When a neutral C-on-N antisite defect ($\mathrm{C_{N}}$) in TiW$_2$CN$_2$ in P$\bar{6}$m2, No. 187 (24-atom cell, μ$_i$ = μ$_i$(pure element)) is calculated with PBEsol, the formation energy is 1.71 eV.